First-principles data

| Crystal | Space group | Case | Method | Result |
|---|---|---|---|---|
| V3Te4Se2 | Cm | - | rev-vdW-DF2 | D(E) averaged from about 0.4 eV below to about 0.4 eV above EF 0.640 states/eV per atom; mixing energy relative to VTe2 and VSe2 in the C2/m structure 7.852 meV atom⁻¹ |
| Ti5C4N | R-3m | P_N, 1 in 4 | GGA-PBEsol | D(E) averaged from about 0.4 eV below to about 0.4 eV above EF 0.226 states/eV per atom |
| CrTiSr2O6 | Fm-3m | S_O, 1 in 24 | GGA-PBEsol | D(E) averaged from about 0.4 eV below to about 0.4 eV above EF 0.279 states/eV per atom; spin polarization near the Fermi level 97.66 %; cell spin magnetic moment 8 μB; largest on-site spin moment 1.744 μB |
| Cu2Ag3 | R-3m | Va_Ag⁰ (next to 9 Ag and 3 Cu), 35-atom cell | r²SCAN+rVV10 | D(E) averaged from about 0.4 eV below to about 0.4 eV above EF 0.271 states/eV per atom |
| Mn2Sn3O8 | C2/m | N substituting for O (next to 3 Sn), 1 in 16 | GGA-PBEsol | D(E) averaged from about 0.4 eV below to about 0.4 eV above EF 0.114 states/eV per atom; spin polarization near the Fermi level 98.01 %; cell spin magnetic moment 19 μB; largest on-site spin moment 4.057 μB |
| Cu3NiCo4 | R-3m | Fe_Co (next to 6 Co and 6 Cu), 1 in 16 | r²SCAN | D(E) averaged from about 0.4 eV below to about 0.4 eV above EF 0.807 states/eV per atom; spin polarization near the Fermi level -67.16 %; cell spin magnetic moment 31.54 μB; largest on-site spin moment 2.887 μB |
| PtYbSb | F-43m | Sb_Pt⁰, 24-atom cell | GGA-PBEsol | D(E) averaged from about 0.4 eV below to about 0.4 eV above EF 5.347 states/eV per atom |
| In3Mg4 | P63/m | Si_In, 8.33% Si | r²SCAN+SOC | D(E) averaged from about 0.4 eV below to about 0.4 eV above EF 0.380 states/eV per atom |
| CuBa2Ge3 | Fmmm | Va_Ge⁰ (site 1 of 2), 24-atom cell | HLE17 | D(E) averaged from about 0.4 eV below to about 0.4 eV above EF 0.377 states/eV per atom |
| NbBaAs | P4/nmm | - | r²SCAN+SOC | D(E) averaged from about 0.4 eV below to about 0.4 eV above EF 0.411 states/eV per atom |
| Cu4PtLa | F-43m | Va_Cu⁰, 24-atom cell | OFR2 | D(E) averaged from about 0.4 eV below to about 0.4 eV above EF 0.455 states/eV per atom |
| SnGaCo | F-43m | Zn_Ga, 1 in 8 | LDA | D(E) averaged from about 0.4 eV below to about 0.4 eV above EF 0.713 states/eV per atom |
| Al3Pt4Sr2Si | C222 | Cd_Al (4-fold site), 1 in 9 | HSE | D(E) averaged from about 0.4 eV below to about 0.4 eV above EF 0.337 states/eV per atom |
| WC-type MoN | P-6m2 | Br substituting for N, 3.7% Br | BEEF-vdW | D(E) averaged from about 0.4 eV below to about 0.4 eV above EF 0.606 states/eV per atom |
| TaTiHf2N | P4/mmm | - | SCAN+rVV10 | D(E) averaged from about 0.4 eV below to about 0.4 eV above EF 0.676 states/eV per atom |
| CaCu2Al | P63/mmc | neutral Cu-on-Al antisite, 32-atom cell | HISS | D(E) averaged from about 0.4 eV below to about 0.4 eV above EF 0.351 states/eV per atom |
| Zr4TaN4 | I4/m | - | GGA-PBEsol | D(E) averaged from about 0.4 eV below to about 0.4 eV above EF 0.326 states/eV per atom |
| AlB2-type NbB2 | - | C_i⁰, 24-atom cell | SCAN | D(E) averaged from about 0.4 eV below to about 0.4 eV above EF 0.281 states/eV per atom |
| SnTaS2Se2 | P-3m1 | Sb_S, 1 in 8 | rSCAN | D(E) averaged from about 0.4 eV below to about 0.4 eV above EF 0.356 states/eV per atom |
| WIr3O8 | Immm | - | OFR2 | D(E) averaged from about 0.4 eV below to about 0.4 eV above EF 0.439 states/eV per atom |
| Ti2LaSrO6 | Pmn21 | - | HISS | D(E) averaged from about 0.4 eV below to about 0.4 eV above EF 0.245 states/eV per atom |
| ordered Ti3Te0.5Se0.5 | Pm-3 | - | optB88-vdW | D(E) averaged from about 0.4 eV below to about 0.4 eV above EF 1.371 states/eV per atom; max. Γ phonon freq. (computed cell) 287.1 cm-1; mixing energy relative to Ti3Te and Ti3Se in the Pm-3n structure 13.86 meV atom⁻¹ |
| Mo7V | P4/mmm | Cr_V, 1 in 4 | LDA | D(E) averaged from about 0.4 eV below to about 0.4 eV above EF 0.630 states/eV per atom |
| AlPd6Mo | P4/mmm | - | LDA (VWN) | D(E) averaged from about 0.4 eV below to about 0.4 eV above EF 0.741 states/eV per atom; largest on-site spin moment 0.001 μB |